Calculated properties

Compound  Space group  Case  Theory  Result  observed
VW2B4  P42/mmc  -  r2SCAN meta-GGA  volume per atom 9.3 Å³ per atom  -
ordered fcc (L1_2) Ir3Nb at a degree of Nb richness of 0.46  -  -  DFT (PBE)  average E_surf 2.75 J/m^2; facet-to-facet variation in work function 435 meV  -
Ac1 I1 Mg1  P-3m1  -  vdW-DF-cx  ΔHf -0.60 eV per atom  -
Pt/Pd/Ru(0001) surface strained by +2%  -  -  Ours   (PBE)  lowest swap energy with the first subsurface layer -0.10 eV; OH adsorption energy relative to the scaling line 0.44 eV; oxygen reduction reaction (ORR) overpotential 0.450 V; HER overpotential η_HER 0.30 V  -
Ce1 Nb1 Si1  P4/nmm  -  r2SCAN meta-GGA  ΔHf -0.59 eV per atom  -
BaAl2Se4  Cccm  -  r2SCAN meta-GGA  crystal density 4.11 g/cm^3; formation energy ΔEcp relative to the most competing phases -64 meV atom⁻¹; cohesive energy 4.29 eV per atom  BaAl2Se4 (P4/nnc): density 4.18 g/cm³ (directly measured density)
Al2 Co1 Cu1 Pt4  P4/mmm  -  r2SCAN meta-GGA  ΔHf -0.70 eV per atom  -
C1 Lu2(0001)  R-3m  -  DFT (PBE)  work function 3.89 eV  -
Cs1 Ir1 Pb4(001)  P4/nbm  alt. termination  DFT (PBE)  surface formation energy 0.25 J/m^2  -
Ac3 As2 Pd2  R-3m  -  r2SCAN meta-GGA  ΔHf -1.34 eV per atom  -
Be-doped GaAs (10^20.7 cm⁻³) grown at 875 °C with an anion share of 1  -  -  VASP (PBEsol with hybrid band edges)  decimal logarithm of the hole number density per cubic centimetre 20.20; supersaturation of the dopant 0.273 eV  -
Ca1 P1 Ru1  P4/nmm  -  r2SCAN+rVV10  net magnetic moment μ 0.00 Bohr magnetons per atom  -
O6 Rb1 Ta1 W1  Ima2  -  r2SCAN meta-GGA  ΔHf -2.71 eV per atom  -
CaHfS3  Pnma  interstitial H  r2SCAN, against HSE06's band edges  ionisation energy of the defect's deepest level with respect to the closer band edge 0.33 eV; interstitial hydrogen donor depth EC − ED 0.33 eV; acceptor level above the VBM 2.01 eV  -
CN|Si1Ge1Si1|H at +1.4% strain with 25×10¹² holes per cm²  -  -  Quantum ESPRESSO (PBE, charged gate)  ΔEg (Stark) -2 meV; gate electrode voltage -6.12 V; t_CET 1.78 nm  -
Li-doped CuI (10^15 cm⁻³) grown at 150 °C with an anion share of 0.7  -  -  VASP (PBEsol with hybrid band edges)  decimal logarithm of the hole number density per cubic centimetre 18.32; acceptor level measured from the valence-band edge 0.150 eV; log₁₀ of the concentration of compensating charges in cm⁻³ 15.66; supersaturation of the dopant -0.507 eV  -